First-principles data

| Crystal | Symmetry | System | Method | Remark | Ground-state partial charge on gallium from Bader analysis [e] | Ga Bader charge variation ΔQ with respect to the perfect lattice [e] |
|---|---|---|---|---|---|---|
| wurtzite GaN | P63mc | vacancy of N, charge +1, atom: Ga with 3 N at 1.93 to 1.94 Å, 1.9 Å from the defect | r2SCAN | the vacancy's electrons may be shared out unevenly | 1.25 | -0.36 |